DFT results

r2SCAN+rVV10 predicts that orthorhombic BiAsS₃ [No. 62] has a density of 5.09 g/cm³, an energy relative to the most stable decomposition products of 45 meV/atom and an atomization energy per atom of 3.24 eV atom⁻¹. r2SCAN gives orthorhombic intermetallic V₅Co [No. 65] a formation energy per atom of -0.08 eV atom⁻¹. DD-r2SCANH with spin-orbit coupling predicts that Ag3PSe4 [Pmn21] has a computed Eg of 1.53 eV. r2SCAN gives CsSb2F7 [C2/c] a formation energy per atom of -2.66 eV atom⁻¹. r2SCAN gives interstitial Ga in Fe4Pt [I4/m] (remark: with the framework broken) a binding energy for single-Ga insertion of -4.16 eV. r2SCAN+rVV10 predicts that the (041) facet of orthorhombic sodium zinc fluoride (NaZn₂F₅) [No. 63] has a surface formation energy of 0.60 J m⁻². r2SCAN gives trigonal intermetallic LiMgIn [No. 156] a formation energy per atom of -0.22 eV atom⁻¹. r2SCAN gives orthorhombic intermetallic Co₇Ni₅ [No. 25] a formation energy per atom of 0.01 eV atom⁻¹. r2SCAN predicts that CaIrF6 [R-3] has a shear modulus of 12 GPa and a Young's modulus of elasticity of 29 GPa. BEEF-vdW against the same structure relaxed again gives NaCl-type scandium monosulfide (compare: structure) an energy above the lower-energy structure in the trial report (BEEF-vdW) of 17 meV/atom. r2SCAN predicts that rhombohedral Zn₂ScSbO₆ (21̄1̄6) [No. 146] (remark: may be polar) has a surface formation energy of 1.51 J m⁻². r2SCAN+rVV10 predicts that the (103) facet of tetragonal strontium yttrium oxide (SrY₂O₂) [No. 139] has a work function Φ of 2.82 eV. r2SCAN, harmonic gives cubic Ba₁₆O₁₅Te [No. 229] a lowest Γ-point optical phonon frequency (r2SCAN, negative if imaginary) of -62 cm^-1, a largest vibrational wavenumber at the Brillouin-zone centre (r2SCAN, LO shift omitted) of 392 cm^-1, a r2SCAN frequency of the softest cell-doubling mode (imaginary shown as negative) of -35 cm^-1, a softest unstable phonon frequency calculated with the r2SCAN functional (negative, or 0 if there is none) of -62 cm^-1 and a highest r2SCAN phonon frequency of 439 cm^-1. r2SCAN+rVV10, against HSE06's band edges predicts that a Ca-for-Al substitution in tetragonal silver cadmium aluminum telluride (AgCd₂AlTe₄) [No. 121] has a depth of the donor charge transition level from the CBM of 1.48 eV, an acceptor charge transition level referenced to the VBM of 0.34 eV and a deepest defect transition level, from the nearer of the VBM and CBM of 0.34 eV. TDDFT on the F centre (PBE0, in an embedded cluster) gives anti-K2NiF4-type K₄OBr₂ a TDDFT ⟨E_abs⟩ of the F center of 2.10 eV, a TDDFT transition energy of the lowest F-center sub-band of 1.964 eV and a F-center band splitting (TDDFT) of 0.42 eV. r2SCAN predicts that monoclinic Hg₃TeSe₂ (221̄) [No. 9] has a surface formation energy of 0.21 J m⁻². HSE06 gives cubic indium titanium oxide (In₂Ti₂O₇) [No. 227] a K_HSE06 of 211 GPa, a G_HSE06 of 65 GPa and an elastic modulus E at the HSE06 level of 178 GPa. r2SCAN gives LuNi4B [P6/mmm] a B0 of 183 GPa. r2SCAN+rVV10 predicts that BaTi4O9 [Pmmn] has a net spin moment of 0.00 Bohr magnetons per atom. r2SCAN+U gives orthorhombic barium manganese titanium oxide (Ba₂MnTiO₅) [No. 46] a net spin moment of 0.00 Bohr magnetons per atom. r2SCAN predicts that cubic intermetallic MnPtBe₂ (111) [No. 225] has a surface formation energy of 1.91 J m⁻². an estimate of Ce³⁺'s light (r2SCAN+U ΔSCF and a learned potential's force constants, scaled to measurement) gives BaY2O4 [Pnma] (site: Ba) an estimated Ce³⁺ 5d–4f photoluminescence (PL) energy of 2.78 eV. r2SCAN predicts that tetragonal barium gallium oxide (Ba₃Ga₂O₆) [No. 139] has a formation energy per atom of -2.54 eV atom⁻¹. r2SCAN gives hexagonal intermetallic ErPdTl (303̄2) [No. 189] a surface formation energy of 1.08 J m⁻².